Calculated properties

According to DFT (r2SCAN), an O atom (bonded to 2 In and 1 Zn; to 2 In and 2 Zn without the defect; 2.98 Å from the defect) at an O vacancy (charge 0; the missing O was bonded to 1 In and 3 Zn; nearest metals Zn at 1.5 Å, Zn at 1.7 Å, Zn at 1.8 Å, In at 2.3 Å and Zn at 3.3 Å) in amorphous InGaZnO_x (In/Ga/Zn molar ratio 1/1/4) (remark: such values missed their lab check; a learned potential made the glass) has a ¹⁷O quadrupolar coupling constant C_Q of -2.94 MHz and an EFG asymmetry parameter η of 0.71.